Simulation summary

BaSiS3 (C2/c) / r²SCAN+rVV10 shifted to the HSE06 gap / a-axis refractive index at 589 nm 2.09 / refractive index n along [010] at λ = 589 nm 2.09 / n(589 nm, E ⊥ ab) 2.18
C26H36N2O10Zn (C2, monoclinic) / r²SCAN+rVV10 shifted to the HSE06 gap / n(589 nm, E ⊥ ab) 1.54 / refractive index n along [010] at λ = 589 nm 1.72 / a-axis refractive index at 589 nm 1.76